DFT results

When cubic bismuth scandate in Pm-3m is calculated with LDA, the calculated band gap is 0.78 eV.
We ran revPBE on tetragonal MnAu2 in I4/mmm (-3% (001) biaxial strain) and found that its calculated band gap is 0.00 eV.